Relaxed structures from a DFT study of these cases:
- MoCl5 adsorbed on a full inhibitor layer of (dimethylamino)trimethylsilane (bound by SiMe3(NMe2) + H* → SiC3H9* + C2H7N; 3.3 per nm²) on Si0.5Ge0.5(100), with OH on each dimer's Si and H on its Ge, on alternate sides of the row
- the reaction O-[C3H9Si]* + MoCl5 → O-MoCl4* + [C3H9Si]Cl at a full inhibitor layer of (dimethylamino)trimethylsilane (bound by SiMe3(NMe2) + H* → SiC3H9* + C2H7N; 3.3 per nm²) on Si0.5Ge0.5(100), with OH on each dimer's Si and H on its Ge, on alternate sides of the row
- the reaction Ge-H* + MoCl5 → Ge-MoCl4* + HCl at a full inhibitor layer of (dimethylamino)trimethylsilane (bound by SiMe3(NMe2) + H* → SiC3H9* + C2H7N; 3.3 per nm²) on Si0.5Ge0.5(100), with OH on each dimer's Si and H on its Ge, on alternate sides of the row
- MoCl5 adsorbed on a full inhibitor layer of (dimethylamino)trimethylsilane (bound by SiMe3(NMe2) + H* → SiC3H9* + C2H7N; 3.3 per nm²), less one molecule per cell, on Si0.5Ge0.5(100), with OH on each dimer's Si and H on its Ge, on alternate sides of the row
- the reaction O-H* + MoCl5 → O-MoCl4* + HCl at a full inhibitor layer of (dimethylamino)trimethylsilane (bound by SiMe3(NMe2) + H* → SiC3H9* + C2H7N; 3.3 per nm²), less one molecule per cell, on Si0.5Ge0.5(100), with OH on each dimer's Si and H on its Ge, on alternate sides of the row
- the reaction Ge-H* + MoCl5 → Ge-MoCl4* + HCl at a full inhibitor layer of (dimethylamino)trimethylsilane (bound by SiMe3(NMe2) + H* → SiC3H9* + C2H7N; 3.3 per nm²), less one molecule per cell, on Si0.5Ge0.5(100), with OH on each dimer's Si and H on its Ge, on alternate sides of the row
- the reaction O-[C3H9Si]* + MoCl5 → O-MoCl4* + [C3H9Si]Cl at a full inhibitor layer of (dimethylamino)trimethylsilane (bound by SiMe3(NMe2) + H* → SiC3H9* + C2H7N; 3.3 per nm²), less one molecule per cell, on Si0.5Ge0.5(100), with OH on each dimer's Si and H on its Ge, on alternate sides of the row

They can include metastable forms and reference structures, such as a clean host or a free molecule. Learned potentials proposed many of the starting structures, and made any amorphous part.

A slab (C12Cl5Ge28H56MoO4Si32, net moment 1 μB), relaxed in r2SCAN+rVV10 with the first 32 atoms held:
138
Lattice="11.0667 0 0 0 11.0667 0 0 0 30" pbc="T T F"
H 3.598 0.842 6.015
H 9.121 0.841 6.005
H 4.704 1.916 6.021
H 10.257 1.954 6.036
H 0.807 3.582 6.037
H 6.372 3.599 6.016
H 1.93 4.685 6.029
H 7.483 4.721 6.046
H 9.133 6.326 6.044
H 3.584 6.371 6
H 4.724 7.489 6.036
H 10.237 7.505 6.044
H 0.831 9.102 6.049
H 6.342 9.119 6.042
H 1.928 10.234 6.016
H 7.467 10.225 6.018
Ge 2.767 0 6.959
Ge 8.3 0 6.959
Si 0 2.767 6.959
Ge 5.533 2.767 6.959
Ge 2.767 5.533 6.959
Si 8.3 5.533 6.959
Si 0 8.3 6.959
Si 5.533 8.3 6.959
Si 1.383 1.383 8.343
Ge 6.917 1.383 8.343
Si 4.15 4.15 8.343
Ge 9.683 4.15 8.343
Si 1.383 6.917 8.343
Si 6.917 6.917 8.343
Ge 4.15 9.683 8.343
Ge 9.683 9.683 8.343
Si 2.724 2.808 9.674
Si 0.047 5.517 9.708
Ge 5.538 5.53 9.732
Ge 2.754 8.277 9.744
Si 8.256 8.305 9.687
Si 5.546 11.05 9.721
Ge 0.001 0.042 9.771
Ge 8.332 2.742 9.788
Ge 4.114 1.39 10.989
Ge 9.658 6.905 10.988
Si 1.37 4.131 11.127
Si 6.942 4.157 11.075
Si 1.403 9.694 11.067
Si 9.708 1.402 11.227
Ge 4.16 6.924 11.222
Ge 6.907 9.667 11.163
Ge 5.535 2.77 12.384
Si 8.287 5.548 12.377
Ge 11.051 8.318 12.377
Si 2.774 11.058 12.37
Si 0.036 2.773 12.576
Ge 2.727 5.49 12.623
Si 5.541 8.311 12.647
Ge 8.331 11.063 12.644
Si 1.434 1.289 13.813
Ge 9.666 4.254 13.867
Si 6.974 6.841 13.854
Ge 1.274 6.963 13.943
Si 9.777 9.623 13.913
Si 4.106 9.785 13.851
Ge 6.811 1.413 13.958
Ge 4.232 4.096 13.956
Ge 3.23 2.195 15.111
Ge 7.793 3.32 15.119
Ge 8.785 7.801 15.103
Ge 2.267 8.879 15.08
Si 0.532 10.569 15.096
Si 4.969 0.466 15.207
Si 6.102 5.049 15.153
Si 10.513 6.065 15.228
H 8.509 0.436 16.1
H 2.992 6.003 16.064
H 10.828 2.712 16.299
H 5.265 8.251 16.281
H 2.743 2.569 16.515
H 8.339 8.205 16.513
H 2.603 8.608 16.548
H 8.157 3.053 16.583
O 5.306 0.044 16.742
O 5.869 5.352 16.735
O 0.297 10.866 16.68
O 10.847 5.663 16.766
C 3.119 5.832 17.137
C 8.645 0.308 17.179
H 2.887 4.781 17.328
C 10.834 2.477 17.368
C 5.268 8.029 17.353
H 8.39 10.339 17.417
H 2.369 6.436 17.647
Si 10.392 0.702 17.686
H 7.918 0.952 17.674
H 0.765 2.707 17.75
Si 4.845 6.253 17.689
H 6.261 8.281 17.733
H 4.524 2.969 17.797
H 10.472 8.561 17.817
H 4.556 8.711 17.818
H 2.503 0.641 17.897
H 6.258 2.682 17.911
H 10.132 3.156 17.853
H 8.117 6.652 18.154
Si 4.965 0.581 18.295
C 5.29 2.41 18.338
Si 10.543 6.13 18.347
H 8.364 4.928 18.421
H 1.014 8.105 18.358
C 11.015 7.923 18.519
C 3.172 0.238 18.66
C 8.727 5.923 18.691
H 2.966 10.234 18.74
H 1.477 4.884 19.183
H 7.061 10.727 19.33
H 5.29 2.752 19.375
C 10.729 0.219 19.451
C 0.465 5.092 19.53
C 5.093 5.853 19.481
H 10.775 8.269 19.528
H 0.619 10.77 19.535
H 2.903 0.697 19.616
C 5.995 10.744 19.553
H 5.657 9.716 19.691
H 11.044 4.142 19.752
H 4.701 4.873 19.753
H 6.148 5.879 19.76
H 8.547 6.056 19.762
H 9.954 10.624 19.842
H 10.764 1.101 20.094
H 4.572 6.596 20.093
Cl 8.202 2.559 20.203
H 5.87 0.2 20.507
H 0.544 5.63 20.479
Cl 5.556 2.874 22.048
Mo 7.86 3.206 22.345
Cl 10.155 3.534 22.566
Cl 7.491 5.389 22.706
Cl 7.879 1.699 23.99

A slab (C12Cl5Ge28H56MoO4Si32, net moment 1 μB), relaxed in r2SCAN+rVV10 with the first 32 atoms held:
138
Lattice="11.0667 0 0 0 11.0667 0 0 0 30" pbc="T T F"
H 3.598 0.842 6.015
H 9.121 0.841 6.005
H 4.704 1.916 6.021
H 10.257 1.954 6.036
H 0.807 3.582 6.037
H 6.372 3.599 6.016
H 1.93 4.685 6.029
H 7.483 4.721 6.046
H 9.133 6.326 6.044
H 3.584 6.371 6
H 4.724 7.489 6.036
H 10.237 7.505 6.044
H 0.831 9.102 6.049
H 6.342 9.119 6.042
H 1.928 10.234 6.016
H 7.467 10.225 6.018
Ge 2.767 0 6.959
Ge 8.3 0 6.959
Si 0 2.767 6.959
Ge 5.533 2.767 6.959
Ge 2.767 5.533 6.959
Si 8.3 5.533 6.959
Si 0 8.3 6.959
Si 5.533 8.3 6.959
Si 1.383 1.383 8.343
Ge 6.917 1.383 8.343
Si 4.15 4.15 8.343
Ge 9.683 4.15 8.343
Si 1.383 6.917 8.343
Si 6.917 6.917 8.343
Ge 4.15 9.683 8.343
Ge 9.683 9.683 8.343
Si 2.724 2.807 9.673
Si 0.046 5.517 9.708
Ge 5.538 5.53 9.733
Ge 2.755 8.277 9.744
Si 8.256 8.304 9.687
Si 5.547 11.048 9.72
Ge 0.002 0.043 9.772
Ge 8.332 2.743 9.789
Ge 4.114 1.387 10.985
Ge 9.656 6.903 10.99
Si 1.367 4.129 11.125
Si 6.942 4.157 11.076
Si 1.407 9.695 11.066
Si 9.709 1.403 11.228
Ge 4.161 6.924 11.223
Ge 6.907 9.665 11.164
Ge 5.533 2.767 12.378
Si 8.285 5.545 12.384
Ge 11.051 8.32 12.371
Si 2.78 11.056 12.372
Si 0.034 2.774 12.58
Ge 2.723 5.49 12.617
Ge 8.332 11.062 12.64
Si 5.542 8.311 12.65
Si 1.439 1.288 13.81
Ge 4.226 4.092 13.946
Ge 9.663 4.253 13.878
Si 6.971 6.839 13.861
Ge 1.272 6.963 13.935
Si 9.78 9.625 13.907
Si 4.111 9.785 13.86
Ge 6.808 1.409 13.951
Ge 3.231 2.196 15.11
Ge 7.783 3.311 15.117
Si 6.089 5.039 15.149
Ge 8.784 7.807 15.099
Ge 2.268 8.87 15.077
Si 0.537 10.569 15.089
Si 4.975 0.47 15.217
Si 10.517 6.071 15.233
H 8.496 0.35 16.142
H 2.95 5.979 16.111
H 10.775 2.692 16.2
H 5.257 8.215 16.301
H 2.75 2.577 16.514
H 8.336 8.238 16.498
H 2.599 8.585 16.544
H 8.121 3.021 16.582
O 5.832 5.313 16.733
O 0.312 10.878 16.671
O 5.324 0.079 16.759
O 10.871 5.691 16.772
C 8.662 0.275 17.222
C 3.094 5.821 17.184
C 10.804 2.499 17.278
H 2.847 4.777 17.396
C 5.271 7.993 17.373
H 8.434 10.314 17.516
H 0.737 2.766 17.631
Si 10.41 0.726 17.671
H 7.937 0.927 17.707
H 10.097 3.183 17.747
Si 4.835 6.218 17.707
H 2.362 6.444 17.699
H 6.268 8.238 17.744
H 10.498 8.568 17.799
H 4.565 8.676 17.847
H 2.493 0.656 17.915
H 4.482 2.959 17.881
H 8.08 6.653 17.989
H 6.213 2.698 18.068
Si 4.948 0.559 18.32
H 8.312 4.933 18.3
Si 10.482 6.141 18.341
C 5.231 2.395 18.441
H 0.965 8.096 18.52
C 3.155 0.177 18.639
C 8.654 5.934 18.576
C 10.952 7.929 18.561
H 2.945 10.171 18.607
H 1.407 4.985 19.305
C 10.817 0.308 19.437
H 7.058 10.81 19.402
H 5.175 2.712 19.485
C 5.103 5.78 19.493
H 10.603 8.281 19.535
H 0.49 10.576 19.482
H 2.872 0.535 19.633
C 0.35 5.086 19.556
H 8.411 6.078 19.632
H 5.731 9.666 19.64
C 5.985 10.725 19.571
H 10.988 4.088 19.652
H 6.138 5.5 19.694
H 4.464 4.953 19.805
H 0.162 1.172 19.966
H 9.934 11.051 19.99
Cl 8.232 2.661 20.139
H 4.865 6.638 20.128
H 0.281 5.558 20.54
H 5.789 0.103 20.551
Cl 8.749 5.063 22.236
Cl 8.496 0.399 22.422
Mo 8.645 2.727 22.365
Cl 10.788 2.642 22.998
Cl 6.939 2.88 23.803

A slab (C12Cl5Ge28H56MoO4Si32, net moment 1 μB), relaxed in r2SCAN+rVV10 with the first 32 atoms held:
138
Lattice="11.0667 0 0 0 11.0667 0 0 0 30" pbc="T T F"
H 3.598 0.842 6.015
H 9.121 0.841 6.005
H 4.704 1.916 6.021
H 10.257 1.954 6.036
H 0.807 3.582 6.037
H 6.372 3.599 6.016
H 1.93 4.685 6.029
H 7.483 4.721 6.046
H 9.133 6.326 6.044
H 3.584 6.371 6
H 4.724 7.489 6.036
H 10.237 7.505 6.044
H 0.831 9.102 6.049
H 6.342 9.119 6.042
H 1.928 10.234 6.016
H 7.467 10.225 6.018
Ge 2.767 0 6.959
Ge 8.3 0 6.959
Si 0 2.767 6.959
Ge 5.533 2.767 6.959
Ge 2.767 5.533 6.959
Si 8.3 5.533 6.959
Si 0 8.3 6.959
Si 5.533 8.3 6.959
Si 1.383 1.383 8.343
Ge 6.917 1.383 8.343
Si 4.15 4.15 8.343
Ge 9.683 4.15 8.343
Si 1.383 6.917 8.343
Si 6.917 6.917 8.343
Ge 4.15 9.683 8.343
Ge 9.683 9.683 8.343
Si 2.724 2.807 9.673
Si 0.048 5.516 9.708
Ge 5.538 5.53 9.732
Ge 2.754 8.276 9.745
Si 8.256 8.304 9.687
Si 5.546 11.05 9.721
Ge 0.002 0.042 9.771
Ge 8.332 2.742 9.789
Ge 4.114 1.389 10.988
Ge 9.658 6.904 10.988
Si 1.37 4.13 11.127
Si 6.942 4.157 11.075
Si 1.403 9.693 11.067
Si 9.708 1.401 11.228
Ge 4.16 6.923 11.222
Ge 6.907 9.666 11.163
Ge 5.534 2.77 12.382
Si 8.287 5.546 12.377
Ge 11.049 8.319 12.376
Si 2.775 11.057 12.37
Si 0.036 2.772 12.577
Ge 2.726 5.489 12.623
Si 5.541 8.31 12.647
Ge 8.331 11.061 12.643
Si 1.435 1.287 13.812
Ge 9.666 4.252 13.867
Si 6.974 6.838 13.853
Ge 1.271 6.962 13.94
Si 9.777 9.622 13.914
Si 4.106 9.784 13.852
Ge 6.81 1.411 13.954
Ge 4.231 4.094 13.957
Ge 3.229 2.194 15.111
Ge 7.793 3.314 15.117
Ge 8.783 7.799 15.103
Ge 2.266 8.875 15.078
Si 0.531 10.569 15.096
Si 4.971 0.464 15.209
Si 6.103 5.045 15.153
Si 10.514 6.062 15.231
H 8.5 0.405 16.126
H 2.989 5.978 16.067
H 10.804 2.718 16.295
H 5.253 8.246 16.254
H 2.74 2.572 16.512
H 8.336 8.205 16.511
H 2.603 8.593 16.543
H 8.159 3.037 16.577
O 5.313 0.048 16.744
O 5.871 5.351 16.735
O 0.299 10.872 16.679
O 10.85 5.665 16.769
C 3.122 5.822 17.142
C 8.648 0.295 17.205
H 2.894 4.774 17.35
C 5.264 8.032 17.327
C 10.82 2.483 17.364
H 8.398 10.33 17.464
H 2.372 6.431 17.647
Si 10.397 0.705 17.691
H 7.925 0.946 17.698
H 0.75 2.723 17.74
Si 4.848 6.258 17.683
H 6.258 8.289 17.7
H 4.554 2.969 17.777
H 10.479 8.556 17.809
H 4.553 8.715 17.792
H 2.503 0.658 17.897
H 10.114 3.154 17.855
H 6.281 2.672 17.965
H 8.117 6.628 18.147
Si 4.965 0.58 18.297
C 5.294 2.407 18.35
Si 10.545 6.126 18.35
H 1.009 8.105 18.39
H 8.372 4.911 18.452
C 11.007 7.922 18.525
C 3.17 0.236 18.651
C 8.731 5.913 18.699
H 2.96 10.231 18.706
H 1.485 4.888 19.183
H 5.252 2.748 19.387
H 7.059 10.771 19.367
C 10.757 0.232 19.456
C 0.471 5.089 19.53
C 5.104 5.881 19.477
H 10.742 8.27 19.527
H 0.576 10.665 19.511
H 2.9 0.673 19.617
C 5.987 10.737 19.556
H 11.054 4.137 19.749
H 5.687 9.692 19.651
H 4.782 4.877 19.753
H 6.151 5.986 19.764
H 8.553 6.069 19.767
H 9.924 10.753 19.905
H 10.937 1.117 20.07
H 4.526 6.587 20.082
Cl 8.219 2.542 20.27
H 5.814 0.155 20.522
H 0.548 5.623 20.482
Cl 5.534 2.815 22.054
Mo 7.815 3.27 22.378
Cl 10.085 3.743 22.595
Cl 7.327 5.444 22.643
Cl 7.888 1.849 24.093

A slab (C12Ge28H56O4Si32), relaxed in r2SCAN+rVV10 with the first 32 atoms held:
132
Lattice="11.0667 0 0 0 11.0667 0 0 0 27.5" pbc="T T F"
H 3.598 0.842 6.015
H 9.121 0.841 6.005
H 4.704 1.916 6.021
H 10.257 1.954 6.036
H 0.807 3.582 6.037
H 6.372 3.599 6.016
H 1.93 4.685 6.029
H 7.483 4.721 6.046
H 9.133 6.326 6.044
H 3.584 6.371 6
H 4.724 7.489 6.036
H 10.237 7.505 6.044
H 0.831 9.102 6.049
H 6.342 9.119 6.042
H 1.928 10.234 6.016
H 7.467 10.225 6.018
Ge 2.767 0 6.959
Ge 8.3 0 6.959
Si 0 2.767 6.959
Ge 5.533 2.767 6.959
Ge 2.767 5.533 6.959
Si 8.3 5.533 6.959
Si 0 8.3 6.959
Si 5.533 8.3 6.959
Si 1.383 1.383 8.343
Ge 6.917 1.383 8.343
Si 4.15 4.15 8.343
Ge 9.683 4.15 8.343
Si 1.383 6.917 8.343
Si 6.917 6.917 8.343
Ge 4.15 9.683 8.343
Ge 9.683 9.683 8.343
Si 2.722 2.808 9.669
Si 0.047 5.516 9.702
Ge 5.538 5.53 9.728
Ge 2.755 8.278 9.74
Si 8.256 8.305 9.683
Si 5.546 11.049 9.714
Ge 0.003 0.041 9.768
Ge 8.334 2.739 9.784
Ge 4.109 1.385 10.982
Ge 9.658 6.904 10.983
Si 1.366 4.128 11.125
Si 6.943 4.157 11.068
Si 1.406 9.695 11.068
Si 9.712 1.399 11.227
Ge 4.161 6.924 11.22
Ge 6.906 9.667 11.162
Ge 5.531 2.768 12.364
Si 8.287 5.546 12.368
Ge 11.048 8.319 12.369
Si 2.775 11.059 12.373
Si 0.037 2.768 12.569
Ge 2.724 5.491 12.602
Si 5.541 8.312 12.636
Ge 8.334 11.058 12.629
Si 1.435 1.288 13.821
Si 6.973 6.84 13.845
Ge 6.809 1.411 13.935
Ge 4.227 4.094 13.935
Ge 9.664 4.25 13.859
Ge 1.274 6.96 13.93
Si 9.778 9.621 13.91
Si 4.111 9.785 13.856
Ge 3.242 2.197 15.102
Ge 7.782 3.315 15.085
Si 6.094 5.041 15.118
Ge 8.79 7.789 15.087
Ge 2.269 8.865 15.063
Si 0.537 10.558 15.086
Si 4.984 0.471 15.185
Si 10.524 6.054 15.201
H 8.48 0.385 16.012
H 2.946 5.912 16.054
H 10.797 2.704 16.157
H 5.24 8.23 16.171
H 2.804 2.571 16.527
H 8.356 8.175 16.51
H 2.585 8.589 16.538
H 8.112 3.05 16.559
O 5.334 0.086 16.741
O 5.85 5.323 16.717
O 0.303 10.849 16.688
O 10.865 5.663 16.755
C 8.622 0.289 17.092
C 3.096 5.816 17.133
C 10.8 2.495 17.231
C 5.259 8.029 17.246
H 2.866 4.781 17.399
H 8.388 10.321 17.355
Si 10.357 0.729 17.59
H 7.881 0.933 17.566
H 0.733 2.731 17.604
Si 4.832 6.263 17.622
H 2.358 6.459 17.613
H 6.262 8.276 17.602
H 10.097 3.193 17.687
H 4.558 8.724 17.707
H 4.731 2.972 17.879
H 10.369 8.539 17.888
H 2.538 0.758 18.002
H 8.076 6.426 18.034
Si 4.999 0.535 18.301
H 6.4 2.605 18.279
Si 10.527 6.095 18.319
H 0.934 8.114 18.376
C 5.365 2.349 18.515
H 8.425 4.771 18.509
C 10.945 7.895 18.557
H 2.942 10.216 18.582
C 3.202 0.207 18.672
C 8.719 5.812 18.667
H 1.52 5.062 19.306
H 7.104 10.677 19.3
C 10.592 0.383 19.402
C 5.085 5.925 19.433
C 0.453 5.074 19.526
C 6.036 10.632 19.515
H 5.181 2.639 19.553
H 0.107 4.042 19.577
H 10.718 8.191 19.585
H 5.746 9.583 19.568
H 2.978 0.517 19.697
H 0.55 0.576 19.723
H 4.818 4.901 19.696
H 6.119 6.095 19.735
H 8.504 6.064 19.71
H 10.343 10.417 19.652
H 9.929 1.036 19.978
H 4.45 6.597 20.018
H 0.327 5.511 20.521
H 5.883 11.065 20.508

A slab (C12Ge28H56O4Si32), relaxed in r2SCAN+rVV10 with the first 32 atoms held:
132
Lattice="11.0667 0 0 0 11.0667 0 0 0 27.5" pbc="T T F"
H 3.598 0.842 6.015
H 9.121 0.841 6.005
H 4.704 1.916 6.021
H 10.257 1.954 6.036
H 0.807 3.582 6.037
H 6.372 3.599 6.016
H 1.93 4.685 6.029
H 7.483 4.721 6.046
H 9.133 6.326 6.044
H 3.584 6.371 6
H 4.724 7.489 6.036
H 10.237 7.505 6.044
H 0.831 9.102 6.049
H 6.342 9.119 6.042
H 1.928 10.234 6.016
H 7.467 10.225 6.018
Ge 2.767 0 6.959
Ge 8.3 0 6.959
Si 0 2.767 6.959
Ge 5.533 2.767 6.959
Ge 2.767 5.533 6.959
Si 8.3 5.533 6.959
Si 0 8.3 6.959
Si 5.533 8.3 6.959
Si 1.383 1.383 8.343
Ge 6.917 1.383 8.343
Si 4.15 4.15 8.343
Ge 9.683 4.15 8.343
Si 1.383 6.917 8.343
Si 6.917 6.917 8.343
Ge 4.15 9.683 8.343
Ge 9.683 9.683 8.343
Si 2.722 2.808 9.67
Si 0.046 5.516 9.702
Ge 5.538 5.53 9.728
Ge 2.755 8.278 9.74
Si 8.255 8.305 9.684
Si 5.547 11.049 9.714
Ge 0.003 0.041 9.768
Ge 8.335 2.739 9.784
Ge 4.111 1.386 10.982
Ge 9.658 6.905 10.984
Si 1.367 4.128 11.125
Si 6.944 4.157 11.068
Si 1.406 9.695 11.068
Si 9.712 1.399 11.227
Ge 4.162 6.924 11.22
Ge 6.906 9.667 11.162
Ge 5.533 2.767 12.364
Si 8.286 5.546 12.368
Ge 11.049 8.32 12.369
Si 2.777 11.06 12.37
Si 0.037 2.768 12.568
Ge 2.725 5.491 12.6
Si 5.541 8.312 12.636
Ge 8.335 11.058 12.629
Si 1.438 1.29 13.82
Si 6.973 6.842 13.845
Ge 6.811 1.411 13.936
Ge 4.228 4.094 13.932
Ge 9.662 4.249 13.858
Ge 1.275 6.96 13.93
Si 9.779 9.623 13.911
Si 4.11 9.783 13.854
Ge 3.246 2.199 15.101
Ge 7.782 3.315 15.09
Si 6.093 5.043 15.115
Ge 8.79 7.791 15.088
Ge 2.268 8.866 15.062
Si 0.539 10.562 15.083
Si 4.982 0.47 15.179
Si 10.521 6.055 15.195
H 8.472 0.41 16.042
H 2.938 5.927 16.045
H 10.801 2.716 16.174
H 5.244 8.239 16.195
H 2.813 2.574 16.529
H 8.355 8.176 16.512
H 2.584 8.593 16.538
H 8.111 3.048 16.564
O 5.333 0.076 16.733
O 5.845 5.325 16.713
O 10.86 5.655 16.748
O 0.312 10.858 16.683
C 8.635 0.287 17.116
C 3.089 5.812 17.123
C 10.802 2.502 17.247
C 5.251 8.026 17.268
H 2.863 4.772 17.369
H 8.421 10.309 17.356
Si 10.372 0.731 17.6
H 7.895 0.909 17.621
H 0.73 2.748 17.626
Si 4.823 6.256 17.621
H 2.349 6.445 17.613
H 6.248 8.271 17.641
H 10.089 3.188 17.705
H 4.542 8.713 17.73
H 4.906 2.968 17.816
H 10.43 8.537 17.846
H 2.554 0.891 18.047
H 8.072 6.428 18.014
Si 5.005 0.525 18.294
Si 10.521 6.092 18.311
H 6.501 2.526 18.405
H 0.954 8.087 18.439
C 5.434 2.324 18.524
H 8.41 4.78 18.519
H 2.883 10.293 18.5
C 10.952 7.888 18.553
C 3.198 0.26 18.663
C 8.711 5.822 18.658
H 7.038 10.439 19.194
H 1.497 4.99 19.251
C 10.627 0.376 19.408
C 5.069 5.894 19.429
H 5.151 2.636 19.533
C 0.443 5.069 19.52
C 6.002 10.574 19.503
H 0.047 4.059 19.632
H 10.668 8.196 19.563
H 0.605 0.494 19.7
H 3.004 0.505 19.712
H 4.77 4.876 19.683
H 6.109 6.027 19.728
H 8.496 6.093 19.696
H 5.568 9.587 19.669
H 10.312 10.433 19.672
H 10.031 1.077 20
H 4.457 6.58 20.024
H 6.01 0.029 20.465
H 0.389 5.553 20.5

A slab (C9Cl4Ge28H47MoO4Si31, net moment 1 μB), relaxed in r2SCAN+rVV10 with the first 32 atoms held:
124
Lattice="11.0667 0 0 0 11.0667 0 0 0 30" pbc="T T F"
H 3.598 0.842 6.015
H 9.121 0.841 6.005
H 4.704 1.916 6.021
H 10.257 1.954 6.036
H 0.807 3.582 6.037
H 6.372 3.599 6.017
H 1.93 4.685 6.029
H 7.483 4.721 6.046
H 9.133 6.326 6.044
H 3.584 6.371 6
H 4.724 7.489 6.036
H 10.237 7.505 6.044
H 0.831 9.102 6.049
H 6.342 9.119 6.042
H 1.928 10.234 6.017
H 7.467 10.225 6.018
Ge 2.767 0 6.959
Ge 8.3 0 6.959
Si 0 2.767 6.959
Ge 5.533 2.767 6.959
Ge 2.767 5.533 6.959
Si 8.3 5.533 6.959
Si 0 8.3 6.959
Si 5.533 8.3 6.959
Si 1.383 1.383 8.343
Ge 6.917 1.383 8.343
Si 4.15 4.15 8.343
Ge 9.683 4.15 8.343
Si 1.383 6.917 8.343
Si 6.917 6.917 8.343
Ge 4.15 9.683 8.343
Ge 9.683 9.683 8.343
Si 2.721 2.809 9.667
Si 0.047 5.521 9.709
Ge 5.538 5.53 9.724
Ge 2.75 8.28 9.745
Si 8.259 8.306 9.684
Si 5.549 11.047 9.717
Ge 0.003 0.041 9.766
Ge 8.337 2.734 9.785
Ge 4.107 1.387 10.977
Ge 9.659 6.915 10.995
Si 1.368 4.126 11.125
Si 6.944 4.155 11.057
Si 1.396 9.699 11.076
Si 9.716 1.39 11.231
Ge 4.16 6.921 11.215
Ge 6.914 9.663 11.164
Ge 5.529 2.77 12.349
Si 8.287 5.538 12.358
Ge 11.042 8.342 12.404
Si 2.771 11.062 12.374
Si 0.035 2.766 12.571
Ge 2.728 5.487 12.602
Si 5.546 8.302 12.629
Ge 8.341 11.055 12.647
Si 1.459 1.317 13.836
Ge 9.665 4.246 13.847
Si 6.98 6.83 13.829
Si 4.117 9.783 13.837
Ge 6.802 1.41 13.913
Ge 4.228 4.082 13.926
Ge 1.268 6.949 13.93
Si 9.742 9.61 13.983
Ge 2.292 8.844 15.047
Ge 3.271 2.198 15.136
Ge 7.786 3.3 15.066
Si 6.094 5.036 15.101
Ge 8.772 7.743 15.135
Si 0.573 10.559 15.07
Si 4.988 0.454 15.173
Si 10.534 6.031 15.207
H 2.96 5.921 16.042
H 5.23 8.198 16.141
H 8.219 0.498 16.378
H 8.129 2.981 16.521
H 8.274 8.097 16.533
H 2.568 8.644 16.546
H 2.841 2.572 16.556
O 5.33 0.017 16.701
O 5.838 5.325 16.684
O 10.953 5.62 16.714
O 0.476 10.907 16.737
H 10.221 2.685 16.824
C 3.095 5.817 17.123
C 5.285 8.014 17.219
C 8.062 0.229 17.426
H 5.844 2.924 17.445
H 2.882 4.774 17.374
H 0.778 2.799 17.514
H 6.317 8.203 17.522
H 8.336 10.244 17.545
Si 4.828 6.262 17.62
H 2.341 6.439 17.605
C 10.787 2.997 17.703
H 4.652 8.753 17.708
H 8.072 5.03 17.785
Si 6.299 0.51 17.967
H 8.762 0.817 18.023
Si 10.551 4.794 18.103
Cl 10.53 8.503 18.133
C 5.904 2.294 18.334
Mo 0.881 10.339 18.418
H 10.489 2.362 18.54
C 8.802 5.231 18.572
Cl 2.445 0.962 18.795
H 4.94 2.352 18.846
H 8.739 6.293 18.827
H 6.659 2.738 18.989
Cl 2.38 8.889 19.339
H 1.621 4.861 19.385
C 5.141 5.867 19.405
H 6.291 9.554 19.434
H 8.495 4.662 19.454
C 0.616 5.27 19.5
C 5.927 10.58 19.49
H 4.941 4.816 19.621
H 0.692 6.353 19.612
H 6.174 6.081 19.685
H 4.855 10.559 19.695
H 4.487 6.47 20.041
Cl 10.627 0.063 20.055
H 6.416 11.058 20.345
H 0.205 4.868 20.43
